Computed values

r²SCAN+rVV10 run on α-quartz SiO2(0001) surface with 9.7 geminal OH groups per nm², etch step (*O)2SiCl2 + HCl(g) + H2O(g) → (*O)SiCl3 + *OH + H2O(g) (HCl breaking the Si-O back bond, with H2O as the proton's relay), 1.44 nm² cell finished: ZPE correction to the transition-state energy relative to the separated reactants = 0.17 eV, ZPE correction to the reaction energy (separated reactants → separated products) = 0.12 eV
HSE06 ΔSCF on r²SCAN+rVV10 geometries run on non-crystalline HfO2 carrying 6.7 fluorine atoms per nm² of surface, Si atom (bonded to 3 H and N; one of 3 alike) of intact adsorbed trisilylamine, coverage 0.84 per nm² (remark: not checked against measurements; one small patch, and a learned potential made the glass; the surface is metastable, as it has a lower form) finished: Si 2p3/2 binding energy shift relative to Si bonded to 3 H and N in gas-phase SiH3(NSi2H6) = 0.33 eV
ωB97M-V/SMD//B3LYP-D4 run on Si-O bond-breaking step in wet etching of Sn silicate by aqueous OH⁻ (cluster model SiF3-OSn(OH)3), 3 further explicit waters, etchant at 1 mol/L, associative path (remark: this method missed its lab check; includes the metal's uptake of water; the metal may hold too few waters; forms with a further bridge, which can be much lower, were left out) finished: electronic energy ΔE of the prereaction complex referenced to the free reactants = -194.9 kJ mol⁻¹, relative electronic energy of TS1 (Si–O formation and H transfer, separated reactants set to zero) = -172.5 kJ mol⁻¹, ΔEel (separated reactants → INT1 adduct) = -205.1 kJ mol⁻¹, electronic energy of TS2 (2 H transfers) relative to the separated reactants = -164.7 kJ mol⁻¹, electronic energy of the second reaction intermediate (adduct) measured from the reactants at infinite separation = -199.4 kJ mol⁻¹, E_elec of the Si–O bond-forming transition state TS3 relative to the sum of the isolated reactant energies = -175.9 kJ mol⁻¹
PBEsol run on Tm-substituted polar orthorhombic ZrO2 with Tm on 6.25% of cation sites and 1.56% of the O sites vacant to compensate it, stress-free, one quasi-random Zr30Tm2O63 cell, uniform polarization reversal through the tetragonal structure (remark: not checked against measurements) finished: energy barrier for polarization reversal = 29.8 meV per formula unit, energy difference between the reversed and initial states at fixed dopant positions = 10.4 meV per formula unit, ferroelectric polarization Ps along c, half of the total reversal 2P_s = 49.3 μC/cm2
RPBE on r²SCAN geometries run on V2AlC (vanadium aluminum carbide) [No. 194], vacancy-mediated Mo diffusion, on Al's site, paired with a vacancy of Al (remark: not checked against measurements) finished: vacancy–solute binding energy, positive for attraction = -0.04 eV
DD-r²SCAN run on zinc-blende GaAs [F-43m], W on Ga's site, net spin 2 μB at charge +1 and 1 μB at charge 0 (remark: the spin is unsure) finished: configuration-coordinate difference ΔQ between the q = +1 and q = 0 equilibrium geometries = 1.08 amu^½ Å, maximum ionic displacement between the +1 and 0 charge states = 0.04 angstrom
HSE06 ΔSCF on r²SCAN+rVV10 geometries run on clean β-Ga2O3(010) surface, Cl atom (bonded to Hf, and to 2 Ga of the surface) of intact adsorbed HfCl4, coverage 0.73 per nm² (remark: not checked against measurements; the surface is metastable, as it has a lower form; at best metastable, as a reacted form is lower; a bond of the surface opens) finished: Cl 2p3/2 BE shift (reference: Cl attached to Hf in HfCl4 vapor) = -0.38 eV
scalar-relativistic CCSD(T) run on neutral Ta atom interacting with a neutral Pb atom in vacuum, lowest electronic state found, classical scattering by the repulsive part of the potential, by centre-of-mass energy (remark: not checked against measurements; less sure, as one determinant describes the pair poorly) finished: momentum-transfer cross section at 100 eV = 5.98 Å², momentum-transfer cross section at 300 eV = 3.90 Å²
PBEsol ΔSCF on r²SCAN+rVV10 geometries run on (-111)-oriented monoclinic ZrO2 after surface hydroxylation (4.5 × 10¹⁴ OH/cm² in bridging sites), N atom (in C4H12HfN2; bonded to 2 C and Hf, and to Zr of the surface) of the adsorbed product of the step O-H* + O-Hf(NMe2)3* → (O)2Hf(NMe2)2* + HNMe2 (earlier: Hf(NMe2)4 binds at O-H and loses NMe2 as HNMe2), coverage 0.75 per nm² (remark: not checked against measurements; the product may have lower forms) finished: N 1s binding energy minus that of N bonded to 2 C and one Hf in Hf(NMe2)4 gas = -0.35 eV
HSE06//r²SCAN+rVV10 run on HF-exposed β-Si3N4(0001) with 6.0 OH/nm² and 6.0 NH/nm², after 5.3 HF/nm² had adsorbed, 1.50 nm² cell (remark: a rebuilt layer, which a real surface needn't reach; the starting surface has a lower form) finished: ΔV_vac relative to the unmodified surface, referenced to the bulk-like potential in the slab interior = -1.09 eV
ωB97M-V/SMD//B3LYP-D4 run on the aqueous cleavage of the Ti-N bond of TiF3-NH2 (a cluster model of the oxidised surface of a nitride of Ti) by HF with H3O⁺, 3 further explicit waters, etchant at 1 mol/L, its parts already together, a path on which the metal first binds the new group (remark: this method missed its lab check; includes the metal's uptake of water; the metal may hold too few waters) finished: ΔG at 25 °C from the separated reactants to the first transition state (Ti–F bond formation with hydrogen transfer) = -65.5 kJ mol⁻¹
transition-state theory with Eckart tunneling on PBE0-D3(BJ)//ωB97X-D3(BJ) run on the gas-phase addition MoO2Br2 + HF → MoO(OH)Br2F (remark: not checked against measurements; may be far slower at low pressure) finished: log10 rate constant (cm3 molecule-1 s-1, 100 °C, high-P limit) = -21.1, log10 rate constant (cm3 molecule-1 s-1, 200 °C, high-P limit) = -19.5, log10 rate constant (cm3 molecule-1 s-1, 300 °C, high-P limit) = -18.4, log10 rate constant (cm3 molecule-1 s-1, 400 °C, high-P limit) = -17.6
optB88-vdW//rev-vdW-DF2 run on reaction Ni(CH2CHCH2)(Cp)* → Ni(CH2CHCH)(Cp)* + H* on Al-terminated NiAl(100) (remark: this method puts whole depositions too far uphill) finished: reaction energy at infinite separation of the adsorbed species = -0.43 eV
transition-state theory with Eckart tunneling on CCSD(T)//ωB97X-D3(BJ) run on gas-phase silylation reaction CuI + SiH2Cl2 → Cu(SiHCl2) + HI (remark: not checked against measurements; its basis overbinds saddles with such heavy atoms, so the barrier is probably too low) finished: log10 rate constant (cm3 molecule-1 s-1, 100 °C, high-P limit) = -23.9, log10 rate constant (cm3 molecule-1 s-1, 200 °C, high-P limit) = -20.9, log10 rate constant (cm3 molecule-1 s-1, 300 °C, high-P limit) = -19.2, log10 rate constant (cm3 molecule-1 s-1, 400 °C, high-P limit) = -18.1
HSE06 run on cubic aluminum arsenide, He(i), in the lowest form on its migration path (remark: not checked against measurements) finished: defect relaxation volume for q = 0 = 3.9 Å^3
transition-state theory with Eckart tunneling on PBE0-D3(BJ)//ωB97X-D3(BJ) run on reaction of CrO2Cl2 with H2O2 to form CrO2(OOH)Cl and HCl in the gas phase (remark: the same calculation in ωB97M-V missed its lab check on rates) finished: log10 rate constant (cm3 molecule-1 s-1, 100 °C, high-P limit) = -24.8, log10 rate constant (cm3 molecule-1 s-1, 200 °C, high-P limit) = -22.7, log10 rate constant (cm3 molecule-1 s-1, 300 °C, high-P limit) = -21.3, log10 rate constant (cm3 molecule-1 s-1, 400 °C, high-P limit) = -20.3
binary-encounter-Bethe (BEB) theory on Hartree-Fock orbitals with an ωB97M-V threshold run on gaseous SBr, name: sulfur monobromide (remark: this method missed its lab check) finished: maximum total electron-impact ionization cross section = 7.41 Å²
r²SCAN+rVV10//rev-vdW-DF2 run on the reaction Co(iPr-amd)2* → Co(CH3CH(CH3)NC(CH3)NC(CH3)CH3)(iPr-amd)* + H* on Co/Si-terminated CoSi(100) precovered with 2.6 CH3 per nm², 1.56 nm² cell, iPr-amd: N,N'-diisopropylacetamidinate (remark: the same calculation in rev-vdW-DF2 missed its lab check on clean surfaces' barriers; a bond is so stretched that an adsorbate may be little more than its pieces; the energy of spin polarization is rev-vdW-DF2's; the barrier may be far too high, as the path may not begin at the reactant's lowest pose; the slab's lower magnetic state isn't used; may be bound too weakly, as this method favours another spin) finished: activation energy from the adsorbed reactant = 1.17 eV
RPBE on r²SCAN geometries run on Hf [P63/mmc], Au migration by the vacancy mechanism, on Hf's site, paired with a vacancy of Hf (remark: the same calculation in r2SCAN missed its lab check on differences between solutes) finished: activation energy of diffusion with equilibrium vacancies = 2.86 eV, Ea for diffusion at constant cv = 0.62 eV
r²SCAN ΔSCF on r²SCAN+rVV10 geometries run on clean Ge(100)-p(2×2) with buckled dimers, C atom (bonded to 3 H and N; one of 6 alike) of intact adsorbed ZrCp(NMe2)3, coverage 0.78 per nm² (remark: its lab check passed, but had no case like this) finished: C 1s BE (vs. E_vac of the adsorbate-free surface, one-point calibration to experiment) = 290.82 eV
PBEsol on HSE06 geometries run on 4H-SiC [P63mc], vanadium (V, which isn't a vacancy) on Si's site next to interstitial H, 4H polytype, charge -2, spin 1, on the quasi-cubic site of Si, about Cs symmetry, nucleus: Si with 4 C at 1.83 to 1.93 Å and 1 H at 1.87 Å, 2.94 Å from the atom with the most spin, mean of 2 alike (remark: the isotropic part lacks core polarization) finished: isotropic part of the ²⁹Si hyperfine tensor = -26.7 MHz, A_dip(²⁹Si) (A∥ = A_iso + 2A_dip) = -0.85 MHz
r²SCAN+rVV10//rev-vdW-DF2 run on OH on acac-precovered Mo(321) (1.8 acac/nm²), 1.67 nm² cell, acac: acetylacetonate (remark: the same calculation in rev-vdW-DF2 missed its lab check on clean surfaces; the layer has a lower arrangement that the search missed; the clean surface's cell may differ in width) finished: weakening of adsorption relative to the clean surface (positive if weaker) = 0.00 eV
optB86b-vdW on r²SCAN geometries run on Mo3Al [No. 223], vanadium substitutional on Mo, rich limits set by the pure elements or spontaneous vacancies, ignoring other compounds (remark: not checked against measurements) finished: V impurity formation energy in the Mo-rich limit, referenced to bulk V = -0.15 eV, V impurity formation energy in the Al-rich limit, referenced to bulk V = -0.45 eV
r²SCAN+rVV10 run on Sb adatom on θ-TaN(0001) with 1 ML NH at the next N sites (remark: not checked against measurements; the program warned about an electronic state; the slab's magnetism may be an artefact; an idealized termination) finished: energy change on adsorbing an isolated atom on the surface (negative if bound) = -0.901 eV